Calculated properties

Task: estimate the r²SCAN molecular dynamics result for the recoil ejection of SiF2 from the surface of α-quartz SiO2(0001) with 9.7 geminal silanols per nm², then modified (OH replaced by F: 6.3 per nm²) (SiF2 launched as a whole with 17.77 eV along the outward normal, its Si having 2 bonds to surface O and lying 1.28 Å below the outermost atom, 1.44 nm² surface cell, T = 0 K, single trajectory) (remark: may be off, as the trajectory didn't conserve energy well).
Answer: SiF2 kinetic energy perpendicular to the surface at 278.23 fs 0.19 eV and SiF2 kinetic energy perpendicular to the surface at 344.23 fs 0.37 eV